triclinic C₁₂H₈N₂NaO₈P (space group P1̄, No. 2); r²SCAN+rVV10; compression modulus: 21 GPa
orthorhombic ordered In₁.₅Ga₀.₅Sn (space group Cmmm, No. 65); r2SCAN; compression modulus: 43 GPa
monoclinic OsTlBr₆ (space group C2/c, No. 15); r²SCAN+rVV10; compression modulus: 14 GPa
orthorhombic AuCu₃Sr₄ (space group Pmm2, No. 25); r2SCAN; compression modulus: 32 GPa
hexagonal AuPt₃CaB (space group P6/mmm, No. 191); r2SCAN; compression modulus: 162 GPa
tetragonal ZnCuPtMg (space group I4̄m2, No. 119); r2SCAN; compression modulus: 132 GPa
hexagonal Ni₆MgAs₃P (space group P6̄m2, No. 187); r2SCAN; compression modulus: 160 GPa
trigonal Al₃Mn₄V₂ (space group P3̄m1, No. 164); r2SCAN; compression modulus: 103 GPa
rhombohedral Ir₂Ni₃ (space group R3̄m, No. 166); r2SCAN; compression modulus: 262 GPa
rhombohedral HfMnF₆ (space group R3̄, No. 148); r²SCAN+U; compression modulus: 8 GPa
orthorhombic Au₃AgLa₄ (space group Pmm2, No. 25); r2SCAN; compression modulus: 65 GPa
cubic ZnNiCoZr (space group F4̄3m, No. 216); r2SCAN; compression modulus: 151 GPa
cubic Cr₄GaNiSe₈ (space group F4̄3m, No. 216); r2SCAN; compression modulus: 76 GPa
Sc5NbN6 (space group C2/m); r2SCAN; compression modulus: 233 GPa
tetragonal Sn₂Hf₂Sc₂N (space group I4/mmm, No. 139); r2SCAN; compression modulus: 107 GPa
Nb3Ga2 (space group P4/mbm); r2SCAN; compression modulus: 179 GPa